{"compound": "ordered Hg0.25Zn0.75Se", "space_group": "P3m1, trigonal", "system": "(11-20) slab, 6.1 Å thick film", "method": "DFT (PBEsol)", "ionization potential (IP) [eV]": 5.8}